Simulation summary

Crystal & Case & Theory & Remark & Result \\
\hline
amorphous gallium zinc oxide with an atomic Ga:Zn ratio of 2:1 & O atom (bonded to 2 Ga and 1 Zn; 3.16 Å from the defect) at an O vacancy (charge +2; the missing O was bonded to 2 Ga and 1 Zn; nearest metals Ga at 2.0 Å, Ga at 2.4 Å, Zn at 2.9 Å, Ga at 3.0 Å and Zn at 3.7 Å) & r2SCAN & such values missed their lab check; a learned potential made the glass; includes a lasting rearrangement of the glass & C_Q(¹⁷O) 5.78 MHz; quadrupolar asymmetry 0.53 \\
amorphous mixed oxide of indium, gallium and zinc in the atomic proportions 3:1:1 & O atom (bonded to 2 In and 1 Ga; 2.82 Å from the defect) at an O vacancy holding one H (charge -1; as H on metal; the missing O was bonded to 2 In and 2 Zn; nearest metals Zn at 1.9 Å, In at 2.2 Å, In at 2.3 Å, Zn at 2.3 Å and Zn at 3.0 Å) & LAK on r²SCAN geometries & such values missed their lab check; a learned potential made the glass; it may ionize in a larger cell; metals trap two of the electrons, and in HSE06 such forms are almost never as stable as charge +1 & C_Q(¹⁷O) 2.50 MHz \\
amorphous mixed oxide of indium, gallium and zinc in the atomic proportions 2:1:1 & O atom (bonded to 1 In and 3 Zn; 2.85 Å from the defect) at an O vacancy with one H 2.1 Å away (charge -1; as H on metal; the missing O was bonded to 2 In and 1 Ga; the metals nearest to the vacant site are Ga at 1.5 Å, In at 1.7 Å, In at 2.3 Å, Ga at 3.8 Å and In at 3.9 Å) & HSE06 on r²SCAN geometries & such values missed their lab check; a learned potential made the glass; metals trap two of the electrons, and in HSE06 such forms are almost never as stable as charge +1 & C_Q(¹⁷O) 3.62 MHz \\
amorphous mixed oxide of indium, gallium and zinc in the atomic proportions 3:2:1 & O atom (neighbours Zn at 2.09 Å (which has 3 O), In at 2.11 Å (5 O), In at 2.11 Å (5 O), In at 2.33 Å (6 O); 2.56 Å from the defect) at interstitial H (charge -1; as H on metal; nearest metals Zn at 1.6 Å, In at 1.9 Å, In at 2.8 Å, Ga at 3.1 Å and In at 3.4 Å) & r2SCAN & such values missed their lab check; a learned potential made the glass; usually not the lowest form at this charge; includes a lasting rearrangement of the glass; the sign means little, as η is near 1 & C_Q(¹⁷O) 1.70 MHz; quadrupolar asymmetry 0.94 \\
amorphous gallium zinc oxide with an atomic Ga:Zn ratio of 1:2 & O atom (bonded to 1 Ga and 3 Zn; 3.37 Å from the defect) at an O vacancy (charge 0; the missing O was bonded to 2 Ga and 1 Zn; nearest metals Zn at 1.5 Å, Ga at 1.9 Å, Ga at 2.4 Å, Zn at 3.2 Å and Zn at 3.4 Å) & HSE06 on r²SCAN geometries & such values missed their lab check; a learned potential made the glass & C_Q(¹⁷O) 2.01 MHz \\
amorphous In-Ga oxide (In:Ga = 1:2) & O atom (bonded to 2 In and 1 Ga at 1.93 to 2.16 Å), defect-free, quenched sample 6 & LAK on r²SCAN geometries & such values missed their lab check; a learned potential made the glass & C_Q(¹⁷O) 3.29 MHz \\
amorphous indium gallium oxide with an atomic In:Ga ratio of 3:1 & O atom (bonded to 3 In and 1 Ga; 2.51 Å from the defect) at interstitial H (charge -1; as H on metal; nearest metals Ga at 1.7 Å, In at 2.0 Å, Ga at 2.6 Å, In at 3.6 Å and Ga at 3.7 Å) & LAK on r²SCAN geometries & such values missed their lab check; a learned potential made the glass; usually not the lowest form at this charge & C_Q(¹⁷O) 2.22 MHz \\
amorphous mixed oxide of indium, gallium and zinc in the atomic proportions 1:1:2 & O atom (bonded to 1 In, 1 Ga and 1 Zn; to 1 In, 1 Ga and 2 Zn without the defect; 3.16 Å from the defect) at interstitial H (charge -1; as H on metal; nearest metals Zn at 1.7 Å, Zn at 1.8 Å, Zn at 2.8 Å, Zn at 3.0 Å and In at 3.0 Å) & HSE06 on r²SCAN geometries & such values missed their lab check; a learned potential made the glass; usually not the lowest form at this charge & C_Q(¹⁷O) 3.66 MHz \\
amorphous mixed oxide of indium, gallium and zinc in the atomic proportions 2:1:3 & O atom (bonded to 2 In and 2 Zn; 3.36 Å from the defect) at an O vacancy holding one H (charge +1; as H on metal; the missing O was bonded to 1 Ga and 2 Zn; nearest metals Ga at 1.8 Å, Zn at 1.9 Å, Zn at 2.1 Å, Zn at 2.9 Å and Ga at 3.3 Å) & LAK on r²SCAN geometries & such values missed their lab check; a learned potential made the glass & C_Q(¹⁷O) 1.91 MHz \\
amorphous mixed oxide of indium, gallium and zinc in the atomic proportions 1:3:6 & O atom (bonded to 1 In and 2 Ga at 1.83 to 2.10 Å), defect-free, quenched sample 5 & LAK on r²SCAN geometries & such values missed their lab check; a learned potential made the glass & C_Q(¹⁷O) 4.73 MHz \\
amorphous In-Zn oxide (In:Zn = 1:3) & O atom (bonded to 1 In and 3 Zn; 3.37 Å from the defect) at an O vacancy (charge 0; the missing O was bonded to 1 In and 3 Zn; nearest metals Zn at 1.5 Å, Zn at 1.5 Å, In at 2.1 Å, Zn at 2.5 Å and Zn at 3.0 Å) & HSE06 on r²SCAN geometries & such values missed their lab check; a learned potential made the glass; it may ionize in a larger cell & C_Q(¹⁷O) -1.50 MHz \\
amorphous In-Zn oxide (In:Zn = 5:1) & O atom (bonded to 4 In; 2.87 Å from the defect) at an O vacancy (charge +2; the missing O was bonded to 3 In; nearest metals In at 2.3 Å, In at 2.5 Å, In at 2.8 Å, In at 3.2 Å and In at 3.2 Å) & LAK on r²SCAN geometries & such values missed their lab check; a learned potential made the glass & C_Q(¹⁷O) 2.15 MHz \\
InGaZnO$_4$ (amorphous, quench rate = 3 K/ps) & O atom (bonded to 2 In and 1 Ga; 2.87 Å from the defect) at an O vacancy (charge +2; the missing O was bonded to 2 Ga and 2 Zn; nearest metals Ga at 2.1 Å, Zn at 2.2 Å, Zn at 2.3 Å, Ga at 2.4 Å and In at 3.4 Å) & HSE06 on r²SCAN geometries & such values missed their lab check; a learned potential made the glass & C_Q(¹⁷O) 4.63 MHz \\
amorphous mixed oxide of indium, gallium and zinc in the atomic proportions 1:4:1 & O atom (bonded to 3 Ga at 1.85 to 1.99 Å), defect-free, quenched sample 5 & LAK on r²SCAN geometries & such values missed their lab check; a learned potential made the glass & C_Q(¹⁷O) 4.52 MHz \\
amorphous indium gallium oxide with an atomic In:Ga ratio of 1:5 & O atom (bonded to 1 In and 2 Ga; 3.50 Å from the defect) at an O vacancy (charge +2; the missing O was bonded to 1 In and 2 Ga; nearest metals Ga at 2.4 Å, Ga at 2.6 Å, In at 2.6 Å, In at 3.0 Å and Ga at 3.1 Å) & HSE06 on r²SCAN geometries & such values missed their lab check; a learned potential made the glass; includes a lasting rearrangement of the glass & C_Q(¹⁷O) 5.95 MHz \\
amorphous indium zinc oxide with an atomic In:Zn ratio of 2:1 & O atom (bonded to 4 In at 2.19 to 2.27 Å), defect-free, quenched sample 8 & LAK on r²SCAN geometries & such values missed their lab check; a learned potential made the glass & C_Q(¹⁷O) 2.53 MHz \\